Simulation summary

With DFT (r2SCAN), we obtain for germanium (space group Fd-3m) substitutionally doped with lead to 6.8×10²⁰ atoms/cm³ (1.56 atomic percent) (periodic array of neutral dopants, at the undoped r2SCAN lattice, no spin-orbit coupling, conduction band edge taken at L) (remark: not checked against measurements) a shift on doping of the lowest level into which the conduction band edge splits of -0.001 eV, a spectral weight of the lowest level into which the conduction band edge splits of 74 %, a shift on doping of the second-lowest level into which the conduction band edge splits of 0.054 eV and a spectral weight of the second-lowest level into which the conduction band edge splits of 19 %.

With HSE06 ΔSCF, we obtain for an added Sn atom (bonded to 4 O at 1.92 to 1.98 Å; 2.4 Å into the amorphous InGaZnO4 from the interface) at Sn on Ga's site with added H (charge +2; 3.1 Å into the amorphous InGaZnO4 from the interface) in a stack of bilayer of a-SiO2 on top of a-InGaZnO4 (remark: atoms' shifts narrowly missed their lab check; one small model of the interface) a core-level Sn 3d5/2 binding energy (from the valence band maximum of amorphous InGaZnO4, calibrated to one measured line) of 485.17 eV.